[r²SCAN] gold [No. 225], intrinsic stacking fault on (111), normal strain of +3% across the plane (positive = tensile), σ_⊥ held at the resulting value and its work included (remark: not checked against measurements): fault energy per unit area = 13.4 mJ/m²
[PBE0-D3(BJ) on r2SCAN+rVV10 geometries] hydrogenated a-SiCN containing 39 atom % H (Si36N22C28H54 supercell), reaction Si-H + CH3OH → Si-OCH3 + H2 of one molecule with one Si-H bond, for the bond with the lowest-lying transition state identified (remark: barely checked against measurements; the glass is a bond-switching model; probably about 0.2 eV too low, to judge by coupled cluster on molecules): barrier height from the molecule's lowest-energy configuration adjacent to the bond = 1.54 eV
[PBE0-D3(BJ)//ωB97X-D3(BJ)] gas-phase dissociative ionization e⁻ + MoO2Cl(OEt) → MoO2(OEt)⁺ + Cl + 2 e⁻ (remark: not checked against measurements): 0 K thermochemical limit for the reaction = 12.78 eV
[HSE] Fe2P-type palladium silicide (remark: not checked against measurements): Sharvin conductance per unit area through the (0001) plane = 0.481 ×10¹⁵ S/m², Sharvin conductance per unit area through the (10-10) plane = 0.347 ×10¹⁵ S/m², Sharvin conductance per unit area through the (11-20) plane = 0.355 ×10¹⁵ S/m², Sharvin conductance per unit area through the (10-11) plane = 0.442 ×10¹⁵ S/m², orientation-averaged ballistic conductance per unit area = 0.395 ×10¹⁵ S/m²
[r²SCAN] amorphous In-Ga-Zn oxide (In:Ga:Zn = 2:1:2), O atom (bonded to 2 In and 1 Zn; 3.39 Å from the defect) at interstitial H (charge +1; as a hydroxyl; nearest metals In at 2.6 Å, In at 2.7 Å, Zn at 2.7 Å, Zn at 2.8 Å and Zn at 3.0 Å) (remark: such values missed their lab check; a learned potential made the glass): NQCC C_Q for ¹⁷O = 4.59 MHz, η (EFG) = 0.34
[r²SCAN] amorphous In-Ga-Zn oxide (In:Ga:Zn = 1:1:2), In atom (neighbours O at 2.04, 2.12, 2.20 and 2.27 Å; nearest metal Zn at 2.99 Å; 2.3 Å from the defect) with the most spin in its sphere at an O vacancy (charge +1; the missing O was bonded to 1 In and 2 Zn; nearest metals Zn at 2.0 Å, Zn at 2.3 Å, In at 2.3 Å, Ga at 3.3 Å and Ga at 3.5 Å) (remark: not checked against measurements; a learned potential made the glass; it may ionize in a larger cell; this method's Ga and In couplings were 30 to 70% too small in two measured radicals; the isotropic part lacks core polarization; this form is never the stable one in HSE06): ¹¹⁵In isotropic hyperfine coupling constant = 2278 MHz, principal ¹¹⁵In hyperfine coupling constant of least magnitude = 2239 MHz, middle eigenvalue of the In-115 hyperfine matrix (ordered by magnitude) = 2243 MHz, ¹¹⁵In A-tensor principal value (largest by absolute value) = 2351 MHz
[harmonic transition-state theory on optB88-vdW//rev-vdW-DF2] reaction Ir(Me-amd)(CO)* → Ir(Me-amd)* + CO* on Ir(111), Me-amd: N,N'-dimethylacetamidinate (remark: the same calculation in rev-vdW-DF2 missed its lab check on barriers): log10(k_f/s⁻¹) at 200 °C = 9.3, log10(k_f/s⁻¹) at 300 °C = 10.3, log10(k_f/s⁻¹) at 400 °C = 11.0, log10 k_b (s⁻¹ per site, unit coverages) at 300 °C = 8.2
[transition-state theory on ωB97M-V//r2SCAN+rVV10] non-crystalline SiO2 with 4.1 surface OH groups per square nanometer, HfCl4 adsorbed, surface cell area 1.45 nm² (remark: not checked against measurements; one patch of a glass that a learned potential made; the slab has a lower form): Arrhenius parameter E_a of molecular desorption at 250 °C = 1.33 eV, log10[k_des,mol (s⁻¹)] at 150 °C = 1.6, log10[k_des,mol (s⁻¹)] at 250 °C = 4.6, log10[k_des,mol (s⁻¹)] at 350 °C = 6.7, log10[k_des,mol (s⁻¹)] at 450 °C = 8.1
[rev-vdW-DF2] pyrite-type silicon diphosphide (remark: not checked against measurements): harmonic formation enthalpy at 298 K relative to solid Si and black P = -0.149 eV atom⁻¹
[RPBE ΔSCF on r2SCAN+rVV10 geometries] distorted form of the adsorbate-free c-TaN(100) surface, surface Ta atom (bonded to 3 N, and to 2 O of the adsorbate; 0.2 Å above the adsorbate-free surface's top heavy atom) beside reacted O3 (split into 3 × O (on Ta)), 0.65 nm⁻² coverage (remark: its lab check passed, but had no case like this; the thin slab distorts; the surface is metastable, as it has a lower form; the slab is probably too thin, so it may be 0.4 eV off; other products may be lower): E_B(Ta 4f7/2) − E_B(substrate Ta 4f7/2) = 0.44 eV
[HSE06 on r2SCAN+rVV10 geometries] Mg in place of Ga paired with Hf in place of Ga at the 180° domain wall on (10-10) in wurtzite GaN, the zigzag inversion boundary IDB*, charge 0, defect at (0.333, 0.667, 0) and (-0.333, 0.333, -0.5) of the non-polar parent's cell, one defect per 99 Å² of wall (remark: not checked against measurements): absolute energy difference between the two domains = 0.023 eV
[r2SCAN on HSE06 geometries] monoclinic ZrO2 [P21/c], C on O's site next to a vacancy of O, charge -1, spin 1/2, on the O site with 4 Zr at a mean 2.21 Å and the O site with 3 Zr at a mean 2.09 Å, about C1 symmetry, nucleus: Zr with 5 O at 2.11 to 2.20 Å and 1 C at 2.12 Å, 4.15 Å from the atom with the most spin (remark: hardly checked against measurements for such a metal; much of the isotropic part may be the PAW potential's error; the isotropic part is numerically unsure by about 3 MHz; the orbital term is left out, and may be large; the isotropic part lacks core polarization; in a test radical the isotropic part was over 25% off the all-electron value): isotropic ⁹¹Zr HFCC = -10.3 MHz
[r²SCAN] Ti_Al in an amorphous-Al2O3 stack between TiN(001) electrodes carrying 5.2×10¹⁴ additional O per cm², interface 1, 2.2 Å from the electrode's outermost plane, site bonded to 1 N and 5 O, 8.6×10¹³ /cm² (remark: one site in one model; only its sign was checked against measurements): shift of the metal/oxide barrier for electrons (positive toward higher effective work function) = -0.19 eV
[PBEsol ΔSCF on r2SCAN+rVV10 geometries] clean Mo(110) surface, C atom (bonded to H and 2 C, and to 3 Mo of the surface) of intact adsorbed Pt(MeCp)Me3, 0.89 nm⁻² coverage (remark: not checked against measurements; partly dissociated, with a bond stretched by over 18%): core-level C 1s binding-energy shift (relative to C bonded to H, 2 C and Pt in gaseous Pt(MeCp)Me3, 1.41, 1.43 and 2.33 Å from its heavy neighbours, after adding the adsorbate-free surface's work function) = -1.05 eV
[DFT-LDA] wurtzite polymorph of Ga0.75Sc0.25N with 2.08 vacancies per 100 cation sites charge-balanced by 2.08 vacancies per 100 N sites, zero stress, single Ga35Sc12N47 SQS, homogeneous polarization switching via the nonpolar h-BN-like phase: spontaneous polarisation along c, taken as half the switched charge = 114.6 μC cm⁻²
[harmonic transition-state theory on r2SCAN+rVV10//rev-vdW-DF2] Cl atom transfer from adsorbed SiBrCl to the Si-terminated Mo3Si(110) surface, leaving SiBr* (remark: the same calculation in rev-vdW-DF2 missed its lab check on barriers): log10(k_f/s⁻¹) at 200 °C = 7.0, log10(k_f/s⁻¹) at 300 °C = 8.0, log10(k_f/s⁻¹) at 400 °C = 8.7, log10 k_b (s⁻¹ per site, unit coverages) at 300 °C = 8.3
[HSE] rhombohedral indium gallium zinc oxide [R3m, #160], potassium on the zinc site (remark: a lower state may be missing; a charge may not be stable; the carriers may be the host's own; a further charge may be stable; not checked against measurements): maximum stable charge state = 1 e
[scalar-relativistic Hartree-Fock] isolated neutral Zr–Cs diatomic system, lowest state found, referenced to the free atoms (remark: not checked against measurements): E_int at R = 2.4 Å = 2.696 eV, E_int at R = 2.6 Å = 1.557 eV, E_int at R = 2.8 Å = 0.932 eV, E_int at R = 3 Å = 0.549 eV
[a collision-limit estimate on ωB97M(2)//PBE0-D3(BJ)] gas-phase reaction [InMe2(OAc)]2 → 2 InMe2(OAc) (remark: not checked against measurements): log10(k∞,max/s⁻¹) at 200 °C = 10.7, log10(k∞,max/s⁻¹) at 300 °C = 12.4
[HSE06 (relaxed in HSE06)] water interstitial (H2O or 2 OH) in amorphous In-Ga-Zn oxide of atomic ratio In:Ga:Zn = 3:1:2, at a site beside a void where it rests at charge 0 as two hydroxyls, with O bonded to Ga at 1.86 Å, Zn at 2.02 Å, and O bonded to In at 2.11 Å, In at 2.33 Å, Fermi level at the conduction band minimum, against water vapour (remark: a learned potential made the glass; not checked against measurements, and a related check on crystals missed; without dispersion; one site in one model): energy required to form the defect in charge state 0 = -1.31 eV
[optB88-vdW//rev-vdW-DF2] reaction 15 Ni2Si(s) + Ni(iPr-amd)2(g) → Ni31Si12(s) + Si3N4(s) + 15/2 C(s) + 17/2 CH4(g), iPr-amd: N,N'-diisopropylacetamidinate (remark: this method missed its lab check, putting depositions too far uphill): electronic energy of reaction = -9.97 eV, reaction free energy at 200 °C with each gas at 1 bar = -15.07 eV, reaction free energy at 300 °C with each gas at 1 bar = -15.97 eV, reaction free energy at 400 °C with each gas at 1 bar = -16.85 eV
[TASK on r2SCAN geometries] InGaZnO4 (R3m) with Hf on 25% of the Zn sites (3.1×10²¹ cm⁻³), crystal with Ga and Zn in separate layers, periodic array of neutral dopants, at the undoped r2SCAN lattice, no spin-orbit coupling (remark: not checked against measurements; the valence band edge is ill-defined): shift on doping of the fourth-lowest level into which the valence band edge splits = -0.574 eV, spectral weight of the fourth-lowest level into which the valence band edge splits = 33 %
[HSE] Si dangling bond (backed by two Si and one O) with P in place of the Si near the interface of Al2O3 on Si(001), 0.6 Å inside the Si from interface 2, where its bottom (001) surface meets Al2O3 (remark: one site in one model; not checked against measurements): passivation reaction energy (negative if exothermic) exchanging atoms with black P and Si (Fermi level at mid-gap of Si) = -0.77 eV
[RPBE ΔSCF on r2SCAN+rVV10 geometries] pristine (010) facet of Pnma NiSi (smallest lattice constant b), surface Ni atom (bonded to 4 Si, and to Cl and W of the adsorbate; 0.4 Å above the adsorbate-free surface's top heavy atom) beside reacted WCl6 (split into Cl4W (on Ni and Si) and 2 × Cl (on Si)), 0.89 nm⁻² coverage (remark: its lab check passed, but had no case like this; the thin slab distorts; the surface is metastable, as it has a lower form; other products may be lower): E_B(Ni 2p3/2) − E_B(substrate Ni 2p3/2) = -0.70 eV
[r2SCAN+rVV10] monoclinic Hf0.5Zr0.5O2, space group P21/c, with Ge substituted on 18.8% of the cation sublattice, unstressed, disorder represented by a single Hf13Zr13Ge6O64 quasirandom cell (remark: the monoclinic phase is strongly distorted): lattice angle β = 97.2 °, cell volume per cation = 34.01 Å^3
[ωB97M-V//ωB97X-D3(BJ)] gaseous IrO2Cl, name: chlorodioxoiridium (remark: not checked against measurements; unsure, as CCSD(T) disagrees): vertical first electron affinity = 2.36 eV
[DD-PBE0 on r2SCAN geometries] Al atom inserted into amorphous TiO2, Fermi level in the centre of the gap (remark: not checked against measurements; a learned potential made the glass): thermodynamically stable charge state = 3 e
[scalar-relativistic r2SCAN] isolated neutral Ag–Tl diatomic system, lowest state found, referenced to the free atoms (remark: not checked against measurements; lacks spin-orbit coupling, which matters here): E_int at R = 2 Å = 2.396 eV, E_int at R = 2.2 Å = -0.373 eV, E_int at R = 2.4 Å = -1.477 eV
[PBE0-D3(BJ)] gas-phase reaction Mn(dmae)2 → Mn(dmae) + dmae, dmae: 2-dimethylaminoethoxo: Mn-O bond distance to the departing ligand in the reactant complex = 1.913 Å, Mn-N bond distance to the departing ligand in the reactant complex = 2.313 Å, Wiberg-Mayer bond order to the leaving group (total) = 0.63, total Bader charge of the departing ligand in the reactant complex = -0.70 e, D_e (frozen fragment geometries) = 443 kJ/mol
[ωB97M-V//r2SCAN+rVV10] amorphous Si3N4 with 4.3 NH2 and 4.3 NH per nm², reaction N-H* + MoO2Cl2 → N-MoO2Cl* + HCl at a full inhibitor layer of CF3C2H4SH (bound by CF3C2H4SH + NH2* → C3H4SF3* + NH3; 3.4 per nm²), 1.16 nm² cell (remark: not checked against measurements; its edge-sharing tetrahedra may be unusually reactive; one patch of a glass that a learned potential made; the separated products may be too high; the slab has a lower form): reaction energy from the separated reactants to the separated products = 0.86 eV
[transition-state theory on optB88-vdW//r2SCAN+rVV10] clean Cu(111) surface, reaction Hf(NMe2)4 → C8H23HfN4* + H* (by C-H scission; Hf(NMe2)4 = tetrakis(dimethylamido)hafnium) at a full inhibitor layer of pyridine (bound by pyridine → C5H4N* + ½ H2; 4.7 per nm²), less one molecule per cell,, 1.48 nm² periodic slab, gas held at 10 Pa (remark: not checked against measurements; from a constrained structure, not a true saddle; with estimated vibrations): Arrhenius activation energy for reaction from the adsorbed state (250 °C) = 1.48 eV, lg(k/s⁻¹) for the reaction starting from the adsorbed state, 250 °C = -4.3, log10 of the probability of reaction per gas-surface collision at 250 °C = -13.3
[HSE06 on r2SCAN geometries] tantalum diboride [No. 191], copper diffusing by the vacancy mechanism, replacing tantalum, with a tantalum-site vacancy as its partner (remark: not checked against measurements; a hybrid on so coarse a k-mesh is unreliable in a metal; activation energies built on it missed their lab check): migration barrier within the (001) plane = 5.51 eV, highest transition-state energy among the impurity hops, referenced to the ground-state impurity–vacancy complex = 5.51 eV